First-principles data

## Cs2UBr6 (Fm-3m)
PBEsol+SOC results
remark: doubtful
density of electronic states g(E) within roughly 0.2 eV on either side of the Fermi level: 0.708 states/eV per atom

## YCoSb2 (P4/nmm)
v2-sregTM results
density of electronic states g(E) within roughly 0.2 eV on either side of the Fermi level: 0.530 states/eV per atom
degree of spin polarisation around E_F: -2.53 %
largest local spin magnetic moment μ_spin: 0.997 μB

## γ′-Pt3Al
MS1 results
density of electronic states g(E) within roughly 0.2 eV on either side of the Fermi level: 0.600 states/eV per atom
average Fermi velocity: 3.881 10⁵ m/s

## Fe4Co3PtNi2 (P4mm)
HSE06 results
density of electronic states g(E) within roughly 0.2 eV on either side of the Fermi level: 0.287 states/eV per atom
degree of spin polarisation around E_F: -23.25 %
largest local spin magnetic moment μ_spin: 3.341 μB

## Fe7Ni3, thin (100)-oriented layer, ~13 Å thick ({110} of the parent cubic lattice), outermost Fe replaced by Ru
PBEsol results
density of electronic states g(E) within roughly 0.2 eV on either side of the Fermi level: 1.394 states/eV per atom
degree of spin polarisation around E_F: -2.38 %
largest local spin magnetic moment μ_spin: 2.370 μB

## Mn3Co4Ga (I4/mmm)
PBEsol results
density of electronic states g(E) within roughly 0.2 eV on either side of the Fermi level: 0.604 states/eV per atom
degree of spin polarisation around E_F: 96.25 %
isotropic shear modulus μ (Hill approximation): 113.1 GPa
VRH Young's modulus: 291.0 GPa
single-crystal elastic constant C11: 411.7 GPa
single-crystal elastic constant C12: 92.33 GPa

## Sc6AgTe2 (P-62m), (10-10) surface plane, 6.7 Å thick layer
r²SCAN results
density of electronic states g(E) within roughly 0.2 eV on either side of the Fermi level: 1.324 states/eV per atom

## RhPt2Zn, (100) film, about 8 Å thick ({110} on the underlying tetragonal axes), with Ir for the outermost Pt
r²SCAN results
density of electronic states g(E) within roughly 0.2 eV on either side of the Fermi level: 1.089 states/eV per atom

## VMo4 (C2/m), (010) surface plane, 6.6 Å thick layer
rMS-RPBEl results
density of electronic states g(E) within roughly 0.2 eV on either side of the Fermi level: 1.080 states/eV per atom

## VCl3 (P-31m), 2D sheet, 2 layers thick
PBEsol results
density of electronic states g(E) within roughly 0.2 eV on either side of the Fermi level: 1.071 states/eV per atom
degree of spin polarisation around E_F: 100 %
largest local spin magnetic moment μ_spin: 1.826 μB

## CaY2Te3, thin (010)-oriented layer, approx. thickness 9 Å, Pb instead of the outermost Ca
r²SCAN results
density of electronic states g(E) within roughly 0.2 eV on either side of the Fermi level: 0.643 states/eV per atom

## VCr (Imma), (110) surface plane, 4.7 Å thick layer
PBEsol results
density of electronic states g(E) within roughly 0.2 eV on either side of the Fermi level: 1.260 states/eV per atom

## VNiGe (Pnma), (001) surface plane, 7.0 Å thick layer
HSE06 results
density of electronic states g(E) within roughly 0.2 eV on either side of the Fermi level: 0.417 states/eV per atom

## Y2IrNi (P21/m), (010) surface plane, 8.1 Å thick layer
HSE06 results
density of electronic states g(E) within roughly 0.2 eV on either side of the Fermi level: 0.509 states/eV per atom

## Mg4ZrAg5 (P4/mmm)
PBEsol results
density of electronic states g(E) within roughly 0.2 eV on either side of the Fermi level: 0.458 states/eV per atom

## Ta2W3Mo4 (P-3m1), (11-20) surface plane, 6.7 Å thick layer
SG4 results
density of electronic states g(E) within roughly 0.2 eV on either side of the Fermi level: 0.961 states/eV per atom

## TaNi2Al (Fm-3m), (110) surface, 8.4 Å film
r²SCAN results
density of electronic states g(E) within roughly 0.2 eV on either side of the Fermi level: 0.682 states/eV per atom

## Sc4Pd2Ag (R-3m), (0001) surface plane, 14.8 Å thick layer
r2SCAN+rVV10 results
density of electronic states g(E) within roughly 0.2 eV on either side of the Fermi level: 0.866 states/eV per atom

## MgLaAgSi2 (I-4m2)
PBEsol results
density of electronic states g(E) within roughly 0.2 eV on either side of the Fermi level: 0.476 states/eV per atom
isotropic shear modulus μ (Hill approximation): 46.33 GPa
VRH Young's modulus: 117.6 GPa
single-crystal elastic constant C11: 147.5 GPa
single-crystal elastic constant C12: 46.10 GPa
single-crystal elastic constant C13: 62.27 GPa

## Y3Au2Ge4 (C2/m)
r2SCAN-L results
density of electronic states g(E) within roughly 0.2 eV on either side of the Fermi level: 0.394 states/eV per atom

## FeCoAl2 (Fm-3m), (110) surface, 6.0 Å film
PBEsol results
density of electronic states g(E) within roughly 0.2 eV on either side of the Fermi level: 1.203 states/eV per atom
degree of spin polarisation around E_F: -63.05 %
largest local spin magnetic moment μ_spin: 1.767 μB

## TaRh2 (Pnma), (001) surface, 4.1 Å film
r2SCAN+SOC results
density of electronic states g(E) within roughly 0.2 eV on either side of the Fermi level: 0.642 states/eV per atom

## BaPtAl2 (Cmcm), (001) surface, 3.7 Å film
rev-vdW-DF2 results
density of electronic states g(E) within roughly 0.2 eV on either side of the Fermi level: 0.820 states/eV per atom

## FePd2Zn, thin (110)-oriented layer, film thickness ~8 Å
vdW-DF-cx results
density of electronic states g(E) within roughly 0.2 eV on either side of the Fermi level: 0.655 states/eV per atom
degree of spin polarisation around E_F: -59.24 %
largest local spin magnetic moment μ_spin: 3.219 μB

## LuZnSn2, (100) film, about 8 Å thick, with Y for the outermost Lu
LDA results
density of electronic states g(E) within roughly 0.2 eV on either side of the Fermi level: 0.612 states/eV per atom

## ZrAuGa (P-6m2), (11-20) surface, 6.5 Å film
PBEsol results
density of electronic states g(E) within roughly 0.2 eV on either side of the Fermi level: 0.840 states/eV per atom

## ZrMn2B2 (I4/mmm), (100) surface plane, 10.1 Å thick layer
HISS results
density of electronic states g(E) within roughly 0.2 eV on either side of the Fermi level: 0.329 states/eV per atom
degree of spin polarisation around E_F: 6.12 %
largest local spin magnetic moment μ_spin: 4.089 μB

## Ba3MnN3 (P63/m), (0001) surface plane, 5.4 Å thick layer
r2SCAN+SOC results
density of electronic states g(E) within roughly 0.2 eV on either side of the Fermi level: 0.506 states/eV per atom
largest local spin magnetic moment μ_spin: 0.525 μB
max. abs. orbital moment on a single atom: 0.017 μB

## RbMnVBr6 (P312)
PBEsol results
density of electronic states g(E) within roughly 0.2 eV on either side of the Fermi level: 0.764 states/eV per atom
degree of spin polarisation around E_F: 100 %
isotropic shear modulus μ (Hill approximation): 6.94 GPa
VRH Young's modulus: 18.18 GPa
single-crystal elastic constant C11: 33.92 GPa
single-crystal elastic constant C12: 13.87 GPa

## ZrTa8Nb2, thin (001)-oriented layer, approximately 7 Å thick, indexed in the unit cell of the ordered structure
HSE06 results
density of electronic states g(E) within roughly 0.2 eV on either side of the Fermi level: 0.777 states/eV per atom

## Mg5In2Ga (I4/mmm)
HSE06 results
density of electronic states g(E) within roughly 0.2 eV on either side of the Fermi level: 0.355 states/eV per atom

## BaPdGe2 (R-3m)
HSE03+SOC results
density of electronic states g(E) within roughly 0.2 eV on either side of the Fermi level: 0.317 states/eV per atom
average Fermi velocity: 6.234 10⁵ m/s